Computed values

compound & space group & system & observed & method & remark & result \\
\hline
AgGeN & P63mc & - & - & MS2 & doubtful: it includes the strain energy of another functional's geometry & formation enthalpy 0.3 eV/atom \\
orthorhombic CSn & No. 51 & - & - & PET-OMat-S (machine-learned potential) & - & mean atomic volume 19 Å³ per atom \\
trigonal MoPdTe4 & No. 164 & - & - & r2SCAN & - & electronic density of states near the Fermi level (within about 0.2 eV) 0.571 states/eV per atom \\
cubic MnNiSiV & No. 216 & 16 GPa & - & PBE & - & magnetic moment per atom 0.4 μB/atom \\
rhombohedral Co8NbTa3 & No. 160 & +1.5% biaxial strain parallel to (0001) & - & PBE & - & magnetic moment per atom 0.2 μB/atom \\
6H-ZnS & P63mc & -1.5% biaxial strain in the (0001) plane & unstrained ZnS (phase not stated): electron mass 0.28 m_e (at Γ) & GLLB-SC & - & conduction-band effective mass 0.20 m₀ \\
hexagonal PdSe & No. 194 & - & - & r2SCAN & - & electronic density of states near the Fermi level (within about 0.2 eV) 0.444 states/eV per atom; ⟨vF⟩ 4.627 10⁵ m/s \\
Se & P3121 & +3% biaxial strain in the (0001) plane, other dimensions held & - & PBE+D3(BJ) & - & frequency of the lowest Γ-point optical mode (negative values denote imaginary frequencies) 113.5 1/cm \\
monoclinic CoFe3S2Se2 & No. 6 & uniaxial [100] strain of -3% & - & PBE & - & electronic density of states near the Fermi level (within about 0.2 eV) 0.753 states/eV per atom \\
trigonal STi2 & No. 164 & - & - & MS2 & doubtful: it includes the strain energy of another functional's geometry & formation enthalpy -1.0 eV/atom \\
orthorhombic GeO6Si2 & No. 21 & - & - & rigid-ion Morse (force field) & - & mean atomic volume 15 Å³ per atom \\
Ga2Se4Zn & - & atomically thin sheet & - & r2SCAN & - & average in-plane Young's modulus of the sheet 107.9 N/m \\